{"compound": "V3C", "space_group": "Pmmn", "method": "r²SCAN", "elastic constant C11 [GPa]": 407, "elastic constant C12 [GPa]": 136, "elastic constant C13 [GPa]": 143, "elastic constant C22 [GPa]": 374, "elastic constant C23 [GPa]": 122, "elastic constant C33 [GPa]": 396}
{"compound": "Bi12Pt4Sr", "space_group": "Im-3, cubic", "method": "r2SCAN+rVV10", "elastic constant C11 [GPa]": 117, "elastic constant C12 [GPa]": 55.2, "elastic constant C44 [GPa]": 12.6}
{"compound": "RuCoMg2As2", "space_group": "Ibam, orthorhombic", "method": "r²SCAN", "elastic constant C11 [GPa]": 202, "elastic constant C12 [GPa]": 72.3, "elastic constant C13 [GPa]": 60.2, "elastic constant C22 [GPa]": 184, "elastic constant C23 [GPa]": 64.1, "elastic constant C33 [GPa]": 193}
{"compound": "C5H4CuN2O4", "space_group": "P21/c, monoclinic", "method": "r2SCAN+rVV10", "elastic constant C46 [GPa]": -3.7}
{"compound": "In3Mg2Sr2", "space_group": "Cmcm, orthorhombic", "method": "r²SCAN", "elastic constant C11 [GPa]": 48.9, "elastic constant C12 [GPa]": 26.7, "elastic constant C13 [GPa]": 28.3, "elastic constant C22 [GPa]": 73.5, "elastic constant C23 [GPa]": 16.2, "elastic constant C33 [GPa]": 62.1}
{"compound": "LiMo3O4(PO4)3", "space_group": "P-1", "method": "r2SCAN+U", "elastic constant C11 [GPa]": 218, "elastic constant C12 [GPa]": 15.3, "elastic constant C13 [GPa]": 22.5, "elastic constant C22 [GPa]": 86.5, "elastic constant C23 [GPa]": 38.3, "elastic constant C33 [GPa]": 102}
{"compound": "Al3Ga2Sr2Ba", "space_group": "P63/mmc, hexagonal", "method": "r²SCAN", "elastic constant C11 [GPa]": 87.3, "elastic constant C12 [GPa]": 21.2, "elastic constant C13 [GPa]": 24.2, "elastic constant C33 [GPa]": 81.8, "elastic constant C44 [GPa]": 31.9}
{"compound": "Zr4C2AsS", "space_group": "P-6m2, hexagonal", "method": "r²SCAN", "elastic constant C11 [GPa]": 293, "elastic constant C12 [GPa]": 92.5, "elastic constant C13 [GPa]": 114, "elastic constant C33 [GPa]": 317, "elastic constant C44 [GPa]": 140}
{"compound": "C3H18N3Na3O9S3", "space_group": "R-3", "method": "r2SCAN+rVV10", "elastic constant C11 [GPa]": 43.0, "elastic constant C12 [GPa]": 17.4, "elastic constant C13 [GPa]": 15.4, "elastic constant C33 [GPa]": 40.6, "elastic constant C44 [GPa]": 3.3, "elastic constant C14 [GPa]": -0.5}
{"compound": "langasite-type lanthanum gallium germanate", "method": "r²SCAN", "elastic constant C11 [GPa]": 204, "elastic constant C12 [GPa]": 118, "elastic constant C13 [GPa]": 104, "elastic constant C33 [GPa]": 270, "elastic constant C44 [GPa]": 53.8, "elastic constant C14 [GPa]": -13.5}
{"compound": "Ga4PtLa", "space_group": "Cmcm, orthorhombic", "method": "r²SCAN", "elastic constant C44 [GPa]": 39.1, "elastic constant C55 [GPa]": 62.1, "elastic constant C66 [GPa]": 41.5}
{"compound": "Ba2CoB6O12", "space_group": "R-3", "method": "r2SCAN+U", "elastic constant C15 [GPa]": 4.4}
{"compound": "InAu6Ti", "space_group": "C2/m, monoclinic", "method": "r²SCAN", "elastic constant C44 [GPa]": 41.0, "elastic constant C55 [GPa]": 29.6, "elastic constant C66 [GPa]": 42.8, "elastic constant C15 [GPa]": -14.4, "elastic constant C25 [GPa]": -3.4, "elastic constant C35 [GPa]": 6.3}
{"compound": "VTiSr3O7", "space_group": "I4mm, tetragonal", "method": "r2SCAN+U", "elastic constant C11 [GPa]": 276, "elastic constant C12 [GPa]": 75.2, "elastic constant C13 [GPa]": 91.5, "elastic constant C33 [GPa]": 277, "elastic constant C44 [GPa]": 71.5, "elastic constant C66 [GPa]": 99.7}
{"compound": "AgPd5Si", "space_group": "P4/mmm, tetragonal", "method": "r²SCAN", "elastic constant C11 [GPa]": 216, "elastic constant C12 [GPa]": 151, "elastic constant C13 [GPa]": 129, "elastic constant C33 [GPa]": 220, "elastic constant C44 [GPa]": 50.0, "elastic constant C66 [GPa]": 87.8}
{"compound": "SnAg3Mg4", "space_group": "R-3m, rhombohedral", "method": "r²SCAN", "elastic constant C11 [GPa]": 108, "elastic constant C12 [GPa]": 49.7, "elastic constant C13 [GPa]": 35.8, "elastic constant C33 [GPa]": 100, "elastic constant C44 [GPa]": 19.3, "elastic constant C14 [GPa]": -18.6}